Simulation summary

formula	symmetry	system	theory	V/N [Å³/atom]
In2Ga6Se7S	P3m1	+0.5% biaxial strain in the (0001) plane	PET-MAD-S 1.6+D3(BJ) (machine-learned potential)	25.4